DFT results

We ran r2SCAN+U on K3Ra2UO6 [C2/m] and found that its per-atom electron population of the occupied O(2p) states is 5.1 and its DOS-weighted average of E − E_VBM over occupied O 2p states is -2.46 eV.
We ran r²SCAN on Ti4MnAl3 [P4/mmm] and found that its total magnetic moment per atom is 0.06 Bohr magnetons per atom.
We ran r²SCAN on Lu2ZnO4 [C2/m] and found that its hole effective mass mh* at 3° from the (100) normal is 1.2 mₑ, its effective mass of holes in the b direction is 3.5 mₑ and its hole mass 3° off the c-axis is 3.9 mₑ.
When Ni7Sn2SiP2 [I4/mmm] is calculated with r²SCAN, the σ_abs/V for a small spherical nanoparticle in water at λ = 400–700 nm is 16 μm²/μm³ and the σ_abs/V for a small spherical nanoparticle in water at λ = 700–1350 nm is 3.5 μm²/μm³.